Simulation summary

We ran DFT-r2SCAN on face-centered cubic elemental ruthenium and found that its electrons per atom (filled shells, Ru 4d) is 7.1 and its band centre from the Fermi level (filled shells, Ru 4d) is -3.12 eV. We ran r2SCAN+rVV10 shifted to the HSE06 gap on MgCdBr4 (space group C2/m) and found that its refractive index at 589 nm (nearly perpendicular to the bc plane) is 1.94, its refractive index at 589 nm (along b) is 1.97 and its refractive index at 589 nm (at 5° from c) is 1.98.